Calculated properties

ordered LaZr0.25Ti0.75Si in I-42m, tetragonal
functional: TPSS
remark: doubtful: it includes the strain energy of another functional's geometry
energy relative to the composition-weighted average of LaZrSi and LaTiSi in their P4/nmm forms: 8.172 meV atom⁻¹